First-principles data

Q: What does r2SCAN give for Cu3Se2S2 in I2_13, #199?
A: The ΔEf is -0.03 eV per atom.

Q: What does r2SCAN give for ScIrSi in Pnma?
A: The ΔEf is -1.23 eV per atom.

Q: What does HSE06 give for Na2CdGeO4 in Pmn2_1, #31?
A: The ΔEf is -1.65 eV per atom.

Task: estimate the r²SCANh result for BiTa3O10 in Pmm2, #25.
Answer: ΔEf -2.45 eV per atom

Task: estimate the PBE0 result for SrBrF5 in P-1, #2.
Answer: ΔEf -2.23 eV per atom

Q: What does r²SCAN+rVV10 give for LuInN2 in R-3m, #166?
A: The ΔEf is -1.08 eV per atom.

Q: What does r2SCAN give for ordered MoGe0.5Si0.5 in P-6m2, #187?
A: The ΔEf is -0.15 eV per atom.

Task: estimate the r²SCAN+rVV10 result for Cs2AgGaBr4Cl2 in I4/mmm.
Answer: ΔEf -1.44 eV per atom

Task: estimate the r²SCANh result for CuScS2 in Pnma, #62.
Answer: ΔEf -1.53 eV per atom

Q: What does r²SCAN+rVV10 give for SrZnSiS4 in P3_1, #144?
A: The ΔEf is -1.34 eV per atom.

Q: What does HSE06 give for Zr2MoN4 in Pnma, #62?
A: The ΔEf is -1.12 eV per atom.

Q: What does r2SCAN give for Sr3Hg4CdO8 in R-3m, #166?
A: The ΔEf is -1.59 eV per atom.